First-principles data

amorphous oxide of Ga and Zn in the atomic ratio 1:2, Zn atom (neighbours O at 1.96, 2.08 and 2.08 Å; nearest metal Zn at 2.75 Å; 1.72 Å from the defect) with the most spin in its sphere at an O vacancy (charge +1; the missing O was bonded to 1 Ga and 2 Zn; nearest metals Zn at 1.7 Å, Ga at 1.9 Å, Zn at 2.5 Å, Zn at 3.4 Å and Zn at 3.4 Å) / r²SCAN (remark: a learned potential made the glass; this form is never the stable one in HSE06) / local s spin magnetization inside the PAW sphere 0.075 electrons / np↑ − np↓ within the atomic PAW sphere 0.058 electrons / d-projected spin population within the atomic PAW sphere -0.005 electrons
Cu (copper) in Fm-3m, Zn substitutional / r²SCAN / relaxation volume in a 216-site supercell 1.9 Å3 / d_min(defect–Cu) 2.54 angstrom / Bader net charge of the zinc atom forming the defect 0.24 e
rock salt GaN with Zn on 12.5% of the cation sites and Hf on 12.5% of the cation sites, stress-free, one quasi-random Ga36Zn6Hf6N48 cell / HSE06 on r²SCAN+rVV10 geometries (remark: this method missed its lab check) / theoretical band gap (counting any defect levels) 2.3 eV
the gas-phase dissociative electron attachment e⁻ + SeCl(SH) → SeCl⁻ + SH / PBE0-D3(BJ)//ωB97X-D3(BJ) (remark: not checked against measurements) / 0 K thermochemical limit for the reaction 0.10 eV
N(CH3)2 adlayer on Si-terminated NbSi2(10-12), surface cell area 1.53 nm² / optB88-vdW//rev-vdW-DF2 (remark: not checked against measurements; the surface itself rearranges) / average formation energy per adsorbate at a coverage of 4.6 nm⁻², relative to gas-phase CH4, NH3 and H2 0.97 eV / average formation energy per adsorbate at a coverage of 5.2 nm⁻², relative to gas-phase CH4, NH3 and H2 1.14 eV / average formation energy per adsorbate at a coverage of 5.9 nm⁻², relative to gas-phase CH4, NH3 and H2 1.34 eV
the gas-phase dissociation AsOBr3⁺ → AsBr3⁺ + O / ωB97M-V//ωB97X-D3(BJ) (remark: not checked against measurements) / ΔE_diss(0 K) 2.56 eV
InAs (indium monoarsenide) in F-43m, 90° Shockley partial dislocation, Burgers vector 1/6⟨112⟩, line along ⟨110⟩, glide plane (111), core structure: glide set, with the double-period reconstruction, dipole array with cores 21 Å apart / r²SCAN (remark: the same calculation in HSE06 missed its lab check; a filled level lies in the conduction band, which a lone core would probably empty) / highest occupied level relative to the bulk VBM, over both cores (bulk band gap 0.08 eV) 0.22 eV / lowest unoccupied state above the bulk valence band maximum, over both dislocation cores, for a bulk band gap of 0.08 eV 0.37 eV
Si (elemental silicon), Ti substitutional, zero net charge / PBEsol (partly with r²SCAN force constants) + T-matrix and Boltzmann transport (remark: the same calculation in r2SCAN missed its lab check; from a small supercell, whose images affect the defect strongly) / κ_lat(300 K) at a defect concentration of 1×10¹⁷ cm⁻³ 131 W/mK / κL at 300 K with 1 × 10¹⁸ defects/cm³ 125 W/mK / kL (300 K, defect conc. 1e19 cm⁻³) 102 W/mK / lattice thermal conductivity κL (300 K, 1e20 defects/cm³) 56.8 W/mK
pristine Mo(110), reaction MoO2Cl2 → MoO2Cl* + Cl* at a full inhibitor layer of aniline (bound by aniline → C6H6N* + ½ H2; 2.6 per nm²), less one molecule per cell,, at a gas pressure of 10 Pa, in a 1.54 nm² simulation cell / transition-state theory on optB88-vdW//r²SCAN+rVV10 (remark: not checked against measurements; the product can fall back, so it assumes a further step that takes 1 s; with estimated vibrations) / log₁₀ of the net reaction rate per surface site (s⁻¹) at 250 °C, side reactions ignored -1.3 / log₁₀ of the net reaction rate per surface site (s⁻¹) at 400 °C, side reactions ignored -1.0 / log₁₀ of the net reaction rate per surface site (s⁻¹) at 550 °C, side reactions ignored -0.8
a-InGaZnO (In:Ga:Zn = 1:3:2), Zn atom (bonded to 4 O; 3.76 Å from the defect) at an O vacancy (charge +2; the missing O was bonded to 1 Ga and 2 Zn; nearest metals Zn at 2.4 Å, Zn at 2.6 Å, Ga at 2.8 Å, Ga at 3.4 Å and Ga at 3.4 Å) / HSE06 on r²SCAN geometries (remark: such values missed their lab check; a learned potential made the glass) / QCC C_Q for Zn-67 21.9 MHz
amorphous In-Ga-Zn oxide (In:Ga:Zn = 5:1:6), O atom (bonded to 1 In and 3 Zn at 2.01 to 2.17 Å), defect-free, quenched sample 1 / r²SCAN with semicore states (remark: such values missed their lab check; a learned potential made the glass) / oxygen-17 quadrupolar coupling C_Q 2.08 MHz
Hf0.5Zr0.5O2:(Nb,N) in the polar Pca2₁ phase, 6.25% cation-site Nb and 3.12% anion-site N, stress-free, one Hf15Zr15Nb2O62N2 SQS, homogeneous ferroelectric reversal, oxygen shifting across the cation planes via the Pbcm phase / r²SCAN+rVV10 (remark: this method missed its lab check; real films switch at far lower fields) / intrinsic switching field from the maximum slope of the energy path, forward 15.4 MV/cm / intrinsic switching field from the maximum slope of the energy path, backward 15.0 MV/cm